We ran r2SCAN on Cu1 N3 W2 (space group P-6m2, #187) and found that its crystal density is 12.16 g/cc, its crystal binding energy relative to isolated atoms is 6.11 eV per atom and its density of states at the Fermi level is 0.223 per eV per atom.
We ran PBEsol on ThNiCuSi2 (space group I-4m2) and found that its crystal density is 8.63 g/cc and its density of states at the Fermi level is 0.36 per eV per atom.
We ran r2SCAN on Na3Au2InO4 (space group I222) and found that its crystal density is 6.29 g/cc, its energy above the lowest-energy combination of other phases is 185 meV atom⁻¹ and its crystal binding energy relative to isolated atoms is 3.51 eV per atom.
We ran rev-vdW-DF2 on Ga1 Se3 Si1 (space group R-3, #148) and found that its crystal density is 4.80 g/cc and its energy above the lowest-energy combination of other phases is 36 meV atom⁻¹.
When As1 K1 O7 P2 (space group C2/c, #15) (ISPIN = 1) is calculated with r2SCAN, the crystal density is 3.03 g/cc and the crystal binding energy relative to isolated atoms is 4.87 eV per atom.
When Th2Pt2Au2InSn (space group P-3m1) is calculated with PBEsol, the crystal density is 14.11 g/cc, the energy above the lowest-energy combination of other phases is 38 meV atom⁻¹ and the density of states at the Fermi level is 0.85 per eV per atom.
When Cd1 Mn3 S3 Se1 (space group P3m1, #156) is calculated with r2SCAN, the crystal density is 4.05 g/cc, the energy above the lowest-energy combination of other phases is 35 meV atom⁻¹ and the crystal binding energy relative to isolated atoms is 3.76 eV per atom.
We ran r2SCAN on N8 Tm1 Zr6 (space group Fm-3m, #225) and found that its crystal density is 7.19 g/cc, its energy above the lowest-energy combination of other phases is 107 meV atom⁻¹ and its density of states at the Fermi level is 0.15 per eV per atom.
When Ge1 O8 Zr3 (space group I-42m, #121) is calculated with r2SCAN, the crystal density is 5.97 g/cc, the energy above the lowest-energy combination of other phases is 2 meV atom⁻¹ and the crystal binding energy relative to isolated atoms is 6.91 eV per atom.
We ran r²SCAN+rVV10 on B4 Mg1 Ru1 (space group Pbam, #55) and found that its crystal density is 5.01 g/cc, its energy above the lowest-energy combination of other phases is 42 meV atom⁻¹, its crystal binding energy relative to isolated atoms is 5.84 eV per atom and its density of states at the Fermi level is 0.29 per eV per atom.
We ran r2SCAN on O3 Re1 Zn1 (space group R32, #155) and found that its crystal density is 9.29 g/cc, its energy above the lowest-energy combination of other phases is 164 meV atom⁻¹ and its crystal binding energy relative to isolated atoms is 4.98 eV per atom.
We ran r2SCAN on Ir2 Y4 Zr1 (space group C2/c, #15) and found that its crystal density is 7.76 g/cc, its energy above the lowest-energy combination of other phases is 14 meV atom⁻¹, its crystal binding energy relative to isolated atoms is 5.89 eV per atom and its density of states at the Fermi level is 1.04 per eV per atom.
When Be1 Pt5 Rh2 Si1 Ti1 (space group I4mm, #107) is calculated with r2SCAN, the crystal density is 14.56 g/cc, the energy above the lowest-energy combination of other phases is 73 meV atom⁻¹, the crystal binding energy relative to isolated atoms is 5.95 eV per atom and the density of states at the Fermi level is 0.45 per eV per atom.
We ran r²SCAN+rVV10 on HgZnTe2 (space group Ibam) and found that its crystal density is 7.25 g/cc, its energy above the lowest-energy combination of other phases is 57 meV atom⁻¹ and its crystal binding energy relative to isolated atoms is 2.15 eV per atom.
When LuS (space group P-6m2) is calculated with r2SCAN, the crystal density is 8.48 g/cc, the energy above the lowest-energy combination of other phases is 72 meV atom⁻¹, the crystal binding energy relative to isolated atoms is 5.61 eV per atom and the density of states at the Fermi level is 0.25 per eV per atom.
We ran vdW-DF3-opt2 on NbTeSe4 (space group P21/c) and found that its crystal density is 5.67 g/cc, its energy above the lowest-energy combination of other phases is 97 meV atom⁻¹ and its density of states at the Fermi level is 0.43 per eV per atom.
We ran r²SCAN+rVV10 on Au1 In1 O2 (space group R-3m, #166) and found that its crystal density is 9.80 g/cc and its crystal binding energy relative to isolated atoms is 4.24 eV per atom.
We ran r2SCAN on BaTaO3 (space group Pm-3m) and found that its crystal density is 8.88 g/cc, its energy above the lowest-energy combination of other phases is 40 meV atom⁻¹, its crystal binding energy relative to isolated atoms is 6.85 eV per atom and its density of states at the Fermi level is 0.23 per eV per atom.
When B6 Nb5 Ni2 Tc1 (space group Cm, #8) is calculated with r2SCAN, the crystal density is 8.08 g/cc, the energy above the lowest-energy combination of other phases is 26 meV atom⁻¹, the crystal binding energy relative to isolated atoms is 6.75 eV per atom and the density of states at the Fermi level is 0.45 per eV per atom.
We ran r2SCAN on C2 Nb1 Zr1 (space group P4/nmm, #129) and found that its crystal density is 7.13 g/cc, its energy above the lowest-energy combination of other phases is 36 meV atom⁻¹, its crystal binding energy relative to isolated atoms is 7.65 eV per atom and its density of states at the Fermi level is 0.30 per eV per atom.
We ran r2SCAN on Ge1 Li6 Mg2 S6 (space group R-3, #148) and found that its crystal density is 2.38 g/cc and its crystal binding energy relative to isolated atoms is 3.64 eV per atom.
When LaBiHf2O7 (space group P43) is calculated with r2SCAN, the crystal density is 8.61 g/cc, the energy above the lowest-energy combination of other phases is 8 meV atom⁻¹ and the crystal binding energy relative to isolated atoms is 6.78 eV per atom.
When Ge2 S1 Te1 (space group R3m, #160) is calculated with r²SCAN+rVV10, the crystal density is 5.33 g/cc and the crystal binding energy relative to isolated atoms is 3.51 eV per atom.
We ran r2SCAN on As1 Sc2 Se1 (space group R-3m, #166) and found that its crystal density is 4.94 g/cc, its energy above the lowest-energy combination of other phases is 6 meV atom⁻¹, its crystal binding energy relative to isolated atoms is 5.12 eV per atom and its density of states at the Fermi level is 0.42 per eV per atom.